Simulation summary

RPBE run on asymmetric 27.8° grain boundary (2 -8 7)/(-10 4 1) (Σ13) in bcc W (remark: not checked against measurements) finished: grain boundary energy = 2.53 J/m²
DFT-PBEsol run on (41-52) TB in WC-type TaN (remark: not checked against measurements; a lower structure may exist) finished: grain boundary energy = 3.266 J/m²
RPBE run on (21-34) TB in h.c.p. Re (remark: the same calculation in r2SCAN missed its lab check) finished: grain boundary energy = 1.580 J/m²
DFT-PBEsol run on asymmetric Σ9 [1-10] tilt boundary in face-centred cubic copper with boundary plane (111) in one grain and (-1-15) in the other (remark: the same calculation in r2SCAN missed its lab check; a lower structure may exist; may depend on the cell's size) finished: grain boundary energy = 0.754 J/m²